Simulation summary

Task: estimate the r2SCAN meta-GGA result for AuCl [I4_1/amd, No. 141].
Answer: mobility with 10¹⁹ electrons per cm³ at 300 K by AMSET 228 cm²/(V s)